Calculated properties

crystal; case; method; remark; transition level above valence band of amorphous Si3N4 (-1/-2) [eV]; transition level below conduction band of amorphous Si3N4 (-1/-2) [eV]; transition level above valence band of amorphous SiO2 (-1/-2) [eV]; transition level below conduction band of amorphous SiO2 (-1/-2) [eV]
O vacancy close to the interface between SiO2 and the underlying Si3N4; layer: amorphous SiO2, distance from interface 1: 2.7 Å, bonded atoms: 2 Si; hybrid DFT (HSE06); "one site in one model; one charge is only metastable; this method missed its lab check"; 4.51; -0.07; 6.92; 0.56